Calculated properties

trimolybdenum silicide in Pm-3n, Cr3Si-type structure, in shear on (011) along [100], other stresses relaxed / DFT (r2SCAN) (remark: past the first instability in r2SCAN) / length of the most stretched Mo–Si bond at 28% shear strain 3.017 Å / length of the most stretched Mo–Si bond at 29.7% shear strain 3.035 Å / length of the most stretched Mo–Si bond at 31.5% shear strain 3.055 Å / length of the most stretched Mo–Si bond at 35% shear strain 3.091 Å